DFT results

Bi₃Sb₂AsSe₃Te₆, 2D form by PBEsol → energy of formation -0.14 eV per atom
P-Cu₂WS₄, 2D form, 3-layer slab by r²SCAN+D3(BJ) → cleavage energy 0.35 J/m²